Simulation summary

Within optPBE-vdW, a (100)-oriented WRuNi2 surface (space group I4/mmm) (t_film = 5.4 Å) is found to have a work function Φ of 4.81 eV.
Within r2SCAN, a (100) surface slab of MgYAl4 (~9 Å thick ({11-20} of the parent hexagonal lattice)) is found to have a work function Φ of 4.11 eV.
Within r2SCAN, the (100) surface of Ti2Co2In (space group P4/mbm) (10.5 Å film) is found to have a work function Φ of 3.71 eV.
Within PBEsol, a (110)-oriented Y3AgCu2 surface (space group P4/mmm) (t_film = 4.9 Å) is found to have a work function Φ of 3.20 eV.
a (10-10)-oriented ordered Ba0.5Sr0.5 surface (space group P-3m1) (t_film = 3.7 Å) was studied in HSE06, where its work function Φ equals 2.36 eV.
a (11-20)-oriented Sr2FeAuO6 surface (space group R-3) (t_film = 8.4 Å) was studied in PBEsol (remark: not the ground state), where its work function Φ equals 5.61 eV.
Within HSE06, a (10-11)-oriented TiMo4 surface (space group R-3m) (t_film = 11.0 Å) is found to have a work function Φ of 3.42 eV.
a (010)-oriented NbMoAl6 surface (space group C2/m) (t_film = 3.9 Å) was studied in HSE06, where its work function Φ equals 4.29 eV.